Os4Al5 (I4/mmm, No. 139) by r²SCAN => theoretical band gap 0.0 eV
YbLu2F8 (Cm, No. 8) by HSE => theoretical band gap 3.3 eV
Cs2PtN2 (Immm, No. 71) by DD-r2SCANH with spin-orbit coupling => theoretical band gap 1.5 eV
BaAg2Al2 (I4/mmm, No. 139) by GGA-PBE => theoretical band gap 0.0 eV
BaNiVS3 (Cmcm, No. 63), nonmagnetic calculation by r²SCAN => theoretical band gap 0.0 eV
ScPtP (Pnma, No. 62) by r²SCAN => theoretical band gap 0.0 eV
Ag3BO3-II by r²SCAN => theoretical band gap 1.4 eV
Li2BaCl4 (I-42m, No. 121) by r2SCAN+rVV10 => theoretical band gap 5.2 eV